{"formula": "Hg2S2Se3Zn3", "sg": "R3m, #160", "xc": "PET-OMAD-S (machine-learned potential)", "frequency of the lowest Γ-point optical mode (negative values denote imaginary frequencies) [cm⁻¹]": 20.57}
{"formula": "CdHg2S5SeZn3", "sg": "Cm, #8", "case": "+3.6% (001) biaxial strain", "xc": "Stillinger-Weber (force field)", "E_strain [meV/atom]": 21.76, "half-trace of the in-plane stress tensor (compression negative) [GPa]": 4.131}